Simulation summary

Formula  Space group  Case  Functional  Remark  Result  experimental value
ordered Sn0.75Ge0.25O2  I-42m  -  PBEsol  -  harmonic mean of the directional hole effective masses 6.379 m₀  -
CaMg2Bi2  P-3m1  -  HSE06@PBE  -  calculated lowest direct band-gap energy E_dir 1.174 eV  -
hcp Al  P63/mmc  neutral lattice vacancy, supercell size: 48 atoms, reference: pure elements  MACE-MPA-0 (machine-learned potential)  -  formation energy E_f 0.63 eV  Al (fcc, Fm-3m): vacancy formation energy = 0.67 eV (weighted average of published experiments)
2H-AlP(10-10) surface  -  slab thickness = 13.5 Å  MS2  -  electron affinity (EA) 3.82 eV  -
löllingite (FeAs2)  -  neutral lithium in an interstitial position, As-rich limit, 24-atom supercell  PBE  -  formation energy E_f 1.11 eV  -
CdSnTe3  R3m  Sb substituting for Sn, 1 in 7  PBE  -  unit-cell parameter a 4.388 Å; c 27.81 Å; average bond length at the dopant site (6 nearest neighbors) 3.122 Å; change in cell volume per atom 0.096 %  -
HfSn2GeO8  P-1  -  WC  doubtful: it includes the strain energy of another functional's geometry  ΔE_mix vs. C2/m HfSn3O8 and C2/m HfGe3O8 12.93 meV/atom  -
ordered Hf0.25Zr0.75S2  P-3m1  2D slab, 1L  PET-OMat-S+D3(BJ) (machine-learned potential)  -  cleavage energy 0.41 J m⁻²  -
ordered NbAs0.5P0.5(010) surface  Imm2  slab thickness = 11.9 Å  r2SCAN  -  electronic density of states near the Fermi level (within about 0.2 eV) 0.477 states/eV per atom  -
Ge2SiN4(010) surface  P21/m  slab thickness = 6.1 Å  PBE  -  electron affinity (EA) 4.85 eV  -
Heusler TiFe2Sn  Fm-3m  (110) surface, 10.5 Å film  r2SCAN  doubtful  electronic density of states near the Fermi level (within about 0.2 eV) 0.689 states/eV per atom  -
HfPdSi(001) surface  Pnma  slab thickness = 7.6 Å  PBE  -  specific surface energy 2.30 J m⁻²  -
Si3C2Sn  P3m1  -  SevenNet-0 (machine-learned potential)  -  volume per atom 15.6 Å^3/atom  -
Ta2O5(010) surface  Cmmm  slab thickness = 13.1 Å  PBEsol  -  electron affinity (EA) 4.78 eV  Ta2O5 (phase not stated): electron affinity = 3.3 eV
Cd2ZnS2Se  Imm2  (010) surface, 12.2 Å film  HSE06@PBE  -  calculated lowest direct band-gap energy E_dir 2.385 eV  -
Li2H2SeO5  P21  nitrogen-on-oxygen substitution (site 3 of 5), 10% N-doped  RPBE  -  total spin magnetic moment of the cell 1 Bohr magnetons; max. atomic spin moment m_s 0.293 Bohr magnetons  -
W2MoS6  Cm  2D slab, 1L  PBE+D3(BJ)  -  ionization potential 5.77 eV  -
ZnO  P42/mnm  neutral oxygen-site vacancy, 32-atom simulation cell, +3% equibiaxial strain parallel to (001)  PBEsol  -  average outward relaxation of the first-neighbor shell around the defect -0.147 Å; largest host-atom relaxation distance 0.233 Å  -
rhombohedral BiFeO3  R3c  -  PBE+U  -  max. atomic spin moment m_s 4.181 Bohr magnetons  ordered moment = 3.8 μB (for Fe, approximate)
α-quartz SiO2(0001) surface  P3221  slab thickness = 5.5 Å  PBEsol  -  electron affinity (EA) 4.77 eV  SiO2 (phase not stated): electron affinity = 0.9 eV
MnS(001) surface  Fm-3m  slab thickness = 14.9 Å  PBE  not the ground state  electronic density of states near the Fermi level (within about 0.2 eV) 0.556 states/eV per atom; spin polarisation near the Fermi level -24.15 %; max. atomic spin moment m_s 3.928 Bohr magnetons  -
TaW(010) surface  Cmmm  slab thickness = 11.6 Å  PBE  -  specific surface energy 2.73 J m⁻²  -
ordered W0.25Mo0.75Se2  P-6m2  neutral molybdenum-on-selenium antisite (site 1 of 4), 36-atom simulation cell  PBE  -  total spin magnetic moment of the cell 1.997 Bohr magnetons; max. atomic spin moment m_s 1.363 Bohr magnetons  -
TaNbP2  Pmm2  (110) surface, 5.9 Å film  PBEsol  doubtful  electronic density of states near the Fermi level (within about 0.2 eV) 0.471 states/eV per atom  -